Computed values

| formula | symmetry | system | theory | formation energy E$_{f}$ [eV] |
|---|---|---|---|---|
| FrK2NbO4 | I-42m | neutral Fr vacancy, 32-atom cell, from the pure elements | r2SCAN meta-GGA | 4.48 |